Crystal & Symmetry & Method & Result \\
\hline
Y$_{3}$InS$_{6}$ & Pnnm & r²SCAN & rms vibrational amplitude of Y in the a direction at 298 K 0.087 angstrom; rms displacement of Y along the b axis at 298 K 0.087 angstrom; rms displacement of Y along c at 298 K 0.076 angstrom; rms vibrational amplitude of In in the a direction at 298 K 0.094 angstrom; rms displacement of In along the b axis at 298 K 0.089 angstrom; rms displacement of In along c at 298 K 0.101 angstrom \\
Zr$_{4}$Fe$_{4}$Si$_{7}$ & I4/mmm & r²SCAN & rms displacement of Zr along c at 298 K 0.054 angstrom; rms thermal displacement of Zr atoms normal to the c axis at 298 K 0.059 angstrom; rms displacement of Fe along c at 298 K 0.059 angstrom; rms thermal displacement of Fe atoms normal to the c axis at 298 K 0.058 angstrom; rms displacement of Si along c at 298 K 0.081 angstrom; rms thermal displacement of Si atoms normal to the c axis at 298 K 0.064 angstrom \\
CsKYb2P2 & P4mm & r²SCAN+rVV10 & rms displacement of Cs along c at 298 K 0.139 angstrom; rms thermal displacement of Cs atoms normal to the c axis at 298 K 0.183 angstrom; rms displacement of K along c at 298 K 0.173 angstrom; rms thermal displacement of K atoms normal to the c axis at 298 K 0.239 angstrom; rms displacement of Yb along c at 298 K 0.139 angstrom; rms thermal displacement of Yb atoms normal to the c axis at 298 K 0.109 angstrom \\
AuIrS$_{2}$ & R$\bar{3}$m & r²SCAN & rms displacement of Au along c at 298 K 0.068 angstrom; rms thermal displacement of Au atoms normal to the c axis at 298 K 0.132 angstrom; rms displacement of Ir along c at 298 K 0.063 angstrom; rms thermal displacement of Ir atoms normal to the c axis at 298 K 0.059 angstrom; rms displacement of S along c at 298 K 0.066 angstrom; rms thermal displacement of S atoms normal to the c axis at 298 K 0.072 angstrom \\
BaSc$_{2}$Si$_{3}$O$_{10}$ & P2$_{1}$/m & r²SCAN & rms vibrational amplitude of Si in the a direction at 298 K 0.063 angstrom; rms displacement of Si along the b axis at 298 K 0.067 angstrom; rms displacement of Si along c at 298 K 0.063 angstrom; rms vibrational amplitude of O in the a direction at 298 K 0.084 angstrom; rms displacement of O along the b axis at 298 K 0.088 angstrom; rms displacement of O along c at 298 K 0.086 angstrom \\
Ti2Ru3As2 & R3m & r²SCAN & rms displacement of Ti along c at 298 K 0.064 angstrom; rms thermal displacement of Ti atoms normal to the c axis at 298 K 0.062 angstrom; rms displacement of Ru along c at 298 K 0.057 angstrom; rms thermal displacement of Ru atoms normal to the c axis at 298 K 0.056 angstrom; rms displacement of As along c at 298 K 0.067 angstrom; rms thermal displacement of As atoms normal to the c axis at 298 K 0.063 angstrom \\
Sr2(SeO4)F2 & C2/c & r²SCAN & rms vibrational amplitude of O in the a direction at 298 K 0.124 angstrom; rms displacement of O along the b axis at 298 K 0.122 angstrom; rms displacement of O along c at 298 K 0.115 angstrom; rms vibrational amplitude of F in the a direction at 298 K 0.120 angstrom; rms displacement of F along the b axis at 298 K 0.111 angstrom; rms displacement of F along c at 298 K 0.107 angstrom \\
NaPrTiO4 & P4/nmm & r²SCAN & rms displacement of O along c at 298 K 0.097 angstrom; rms thermal displacement of O atoms normal to the c axis at 298 K 0.100 angstrom \\
Mg$_{2}$ZnSeS$_{2}$ & Cmc2$_{1}$ & r²SCAN & rms vibrational amplitude of Se in the a direction at 298 K 0.106 angstrom; rms displacement of Se along the b axis at 298 K 0.100 angstrom; rms displacement of Se along c at 298 K 0.101 angstrom; rms vibrational amplitude of S in the a direction at 298 K 0.100 angstrom; rms displacement of S along the b axis at 298 K 0.102 angstrom; rms displacement of S along c at 298 K 0.107 angstrom \\
BaLa$_{3}$Ti$_{4}$O$_{12}$ & P1 & r²SCAN+U & rms vibrational amplitude of Ti in the a direction at 298 K 0.061 angstrom; rms displacement of Ti along the b axis at 298 K 0.060 angstrom; rms displacement of Ti along c at 298 K 0.061 angstrom; rms vibrational amplitude of O in the a direction at 298 K 0.090 angstrom; rms displacement of O along the b axis at 298 K 0.084 angstrom; rms displacement of O along c at 298 K 0.086 angstrom \\
Ga-1212 Sr$_{2}$EuCu$_{2}$GaO$_{7}$ & - & r²SCAN & rms vibrational amplitude of Sr in the a direction at 298 K 0.077 angstrom; rms displacement of Sr along the b axis at 298 K 0.093 angstrom; rms displacement of Sr along c at 298 K 0.091 angstrom; rms vibrational amplitude of Eu in the a direction at 298 K 0.069 angstrom; rms displacement of Eu along the b axis at 298 K 0.064 angstrom; rms displacement of Eu along c at 298 K 0.063 angstrom \\
ZrMnSi & Pnma & r²SCAN & rms vibrational amplitude of Si in the a direction at 298 K 0.066 angstrom; rms displacement of Si along the b axis at 298 K 0.062 angstrom; rms displacement of Si along c at 298 K 0.072 angstrom \\
ilmenite-type NiMnO$_{3}$ & - & r²SCAN+U & rms displacement of Ni along c at 298 K 0.062 angstrom; rms thermal displacement of Ni atoms normal to the c axis at 298 K 0.060 angstrom; rms displacement of Mn along c at 298 K 0.054 angstrom; rms thermal displacement of Mn atoms normal to the c axis at 298 K 0.050 angstrom; rms displacement of O along c at 298 K 0.066 angstrom; rms thermal displacement of O atoms normal to the c axis at 298 K 0.063 angstrom \\
CaSnTeO6 & P312 & r²SCAN & rms displacement of O along c at 298 K 0.089 angstrom; rms thermal displacement of O atoms normal to the c axis at 298 K 0.081 angstrom \\
MgInSb & Pnma & r²SCAN+rVV10 & rms vibrational amplitude of Sb in the a direction at 298 K 0.132 angstrom; rms displacement of Sb along the b axis at 298 K 0.127 angstrom; rms displacement of Sb along c at 298 K 0.123 angstrom \\
Ca$_{3}$FeRhO$_{6}$ & R$\bar{3}$c & r²SCAN+U & rms displacement of Ca along c at 298 K 0.081 angstrom; rms thermal displacement of Ca atoms normal to the c axis at 298 K 0.076 angstrom; rms displacement of Fe along c at 298 K 0.064 angstrom; rms thermal displacement of Fe atoms normal to the c axis at 298 K 0.069 angstrom; rms displacement of Rh along c at 298 K 0.052 angstrom; rms thermal displacement of Rh atoms normal to the c axis at 298 K 0.056 angstrom \\